Calculated properties

- PtCu5 (Cm, monoclinic), neutral v_Cu (site 4 of 5), 36-site supercell: PBEsol electronic density of states near the Fermi level (within about 0.4 eV) 0.405 states/eV per atom
- Zr3TaS8 (R-3m, rhombohedral), neutral S_i, supercell size: 24 atoms, reference: pure elements: HSE06+D3(BJ) (remark: doubtful: it includes the strain energy of another functional's geometry) energy of formation 0.67 eV
- Ta3TiVC5(110) surface (I4mm, tetragonal), 8.7 Å thick layer: r2SCAN mean nearest-neighbor separation 2.089 Å, separation of the film's two opposite outermost atomic planes 6.729 Å, shortest interatomic distance d_min 1.926 Å
- MgY4Zn2Al(10-10) surface (R-3m, rhombohedral), 4.4 Å thick layer: HSE06 electronic density of states near the Fermi level (within about 0.2 eV) 0.870 states/eV per atom